Computed values

When the V-phase Sc2AlSi2 (110) surface is calculated with DFT (r2SCAN), the surface energy γ is 1.46 J/m2. We ran r2SCAN+U on CoAl3O6 [R-3, #148] and found that its magnetic moment is 0.00 Bohr magnetons per atom. When TiTeSe [P3m1, #156] is calculated with optB86b-vdW, the magnetic moment is 0.00 Bohr magnetons per atom. We ran DFT (r2SCAN) on the BaPt3 (0001) surface [R-3m, #166] (alternative slab cut) and found that its surface energy γ is 1.14 J/m2.